Calculated properties

Q: What does MS2 give for WMoP2I2 (space group P-6m2)?
A: The DOS within ~0.2 eV of E$_F$ is 0.630 states/eV per atom.

Task: estimate the GGA-PBEsol result for body-centered cubic molybdenum.
Answer: DOS within ~0.2 eV of E$_F$ 0.618 states/eV per atom, average electron speed at the Fermi level 7.984 10⁵ m/s and elastic stiffness coefficient c$_{11}$ 496.3 GPa
Experimentally, it has a C11 of 460 GPa (bcc, single crystal, 298 K).

Q: What does PBE+D3(BJ) give for indium(II) sulfide (space group Fm$\bar{3}$m)?
A: The DOS within ~0.2 eV of E$_F$ is 0.491 states/eV per atom, the average electron speed at the Fermi level is 7.783 10⁵ m/s and the energy relative to the P$\bar{6}$m2 phase is 64.96 meV per atom.

Q: What does GGA-PBE give for ordered NiGe$_{0.25}$Si$_{0.75}$ (space group Pm)?
A: The DOS within ~0.2 eV of E$_F$ is 0.299 states/eV per atom.

Task: estimate the r2SCAN meta-GGA result for Ta$_3$Ga (space group Pm$\bar{3}$n).
Answer: DOS within ~0.2 eV of E$_F$ 1.322 states/eV per atom

Q: What does PW91 give for MoRe (space group R$\bar{3}$m)?
A: The DOS within ~0.2 eV of E$_F$ is 0.924 states/eV per atom and the average electron speed at the Fermi level is 6.333 10⁵ m/s.

Q: What does GGA-PBEsol give for SbO2F (space group P42/mmc)?
A: The DOS within ~0.2 eV of E$_F$ is 0.187 states/eV per atom.

Task: estimate the SCAN result for Co$_2$AgCu (space group P2/m) ((001)-plane biaxial strain: +2.25%).
Answer: DOS within ~0.2 eV of E$_F$ 0.532 states/eV per atom, average electron speed at the Fermi level 4.593 10⁵ m/s, spin polarization near the Fermi level -54.76 % and largest atomic spin magnetic moment 1.949 Bohr magnetons

Q: What does SCAN give for L12 Ni$_3$Ge (space group Pm$\bar{3}$m) (remark: doubtful)?
A: The DOS within ~0.2 eV of E$_F$ is 0.494 states/eV per atom.

Q: What does r2SCAN+rVV10 give for ZrTaCSi (space group R3m)?
A: The DOS within ~0.2 eV of E$_F$ is 0.601 states/eV per atom and the average electron speed at the Fermi level is 4.335 10⁵ m/s.

Q: What does GGA-PBEsol give for hcp Rh (space group P63/mmc) (+2.4% uniaxial strain along [11-20], other dimensions held)?
A: The DOS within ~0.2 eV of E$_F$ is 1.809 states/eV per atom, the E$_{strain}$ is 11.40 meV per atom and the uniaxial stress σ (positive in tension) is 10.51 GPa.

Task: estimate the GGA-PBEsol result for CdGeAs4P2 (space group P-6m2) (at 12 GPa).
Answer: DOS within ~0.2 eV of E$_F$ 0.265 states/eV per atom